Computed values

Task: estimate the PBEsol on HSE06 geometries result for a defect pair of a Zr-for-Al substitution and a Mg-for-Al substitution (Zr_Al–Mg_Al) in wurtzite AlN (P63mc, hexagonal) (charge +1, spin 1/2, about Cs symmetry, nucleus: Al with 4 N at 1.87 to 1.91 Å, 1.91 Å from the atom with the most spin, mean of 2 alike).
Answer: ²⁷Al nuclear quadrupole coupling constant (NQCC) 4.73 MHz and spin-up minus spin-down electron count in the atom's Voronoi cell 0.000 electrons

Task: estimate the r²SCAN on HSE06 geometries result for an Os-for-Al substitution (Os_Al) in α-Al2O3 (charge +3, spin 1, about C1 symmetry, nucleus: Al with 6 O at 1.79 to 2.10 Å, 2.92 Å from the atom with the most spin).
Answer: ²⁷Al nuclear quadrupole coupling constant (NQCC) -4.11 MHz and spin-up minus spin-down electron count in the atom's Voronoi cell 0.005 electrons